ordered Mg$_{0.2}$Zn$_{0.8}$Se$_{0.8}$Te$_{0.2}$ (space group Cm, no. 8), (010) slab, thickness t = 8.2 Å by HISS => computed bandgap 3.36 eV
Co$_2$NiPd (space group P$\bar{6}$m2, no. 187), (11$\bar{2}$0) slab, thickness t = 6.4 Å by r²SCAN => computed bandgap 0.00 eV
Hf$_3$Se$_4$ (space group C2/m, no. 12), (001) slab, thickness t = 11.8 Å by r²SCAN => computed bandgap 0.00 eV
PtSbSr (space group P$\bar{6}$m2, no. 187), (11$\bar{2}$0) slab, thickness t = 9.0 Å by rev-vdW-DF2 => computed bandgap 0.00 eV